DFT (r2SCAN) gives ruthenium monosilicide (space group Pnma, #62) (in the PtSi lattice) a lowest optical phonon at the zone centre (negative if imaginary) of 107.8 cm⁻¹.
DFT-PBEsol gives SrNiTeO6 (space group P312, #149) (remark: doubtful) a static dielectric constant of 10.8.